DFT results

When Sn2Se3Te (Pm) is calculated with rVV10 (remark: doubtful: it relaxed to a cell whose proportions differ from the given one's by over 8%), the bulk modulus B is 33 GPa.